Simulation summary

Calculations on F-site O (O<sub>F</sub>) in cubic CaF<sub>2</sub> (most favourable atomic arrangement for each defect charge) with r²SCAN (remark: a doubtful state; not checked against measurements) yield a lowest eigenvalue of the elastic dipole tensor in charge state +1, with the Fermi level at the VBM (positive for lattice expansion) of 0.4 eV, an intermediate principal value of the elastic dipole tensor (positive = expansive) for charge state +1, Fermi level at the VBM of 4.4 eV and a maximum principal elastic dipole, charge +1, E<sub>F</sub> − E<sub>VBM</sub> = 0 (positive for expansion) of 7.2 eV. With ωB97M-V//r2SCAN+rVV10, we obtain for the reaction S (adatom) + Sb (top layer) → S (top layer) + Sb (adatom) (incorporation of an adatom) on clean Sb-terminated Si(001)-(2×1) (2.36 nm² simulation cell) (remark: not checked against measurements) a ΔE of incorporation (negative = energetically favorable) of 0.20 eV. Calculations on initially bare CoSi2(111), ending in a Si-Co-Si trilayer, after adsorbing 0.9 F per nm² (in-plane supercell area: 1.10 nm2) with r2SCAN+rVV10 yield a number of cleaved back bonds in the supercell of 0.0. Calculations on CH<sub>2</sub> adspecies on the Si termination of Mo<sub>3</sub>Si(110) with optB88-vdW//rev-vdW-DF2 (remark: the same calculation in rev-vdW-DF2 missed its lab check) yield a formation energy relative to CH<sub>4</sub>(g) and H<sub>2</sub>(g) of 0.88 eV.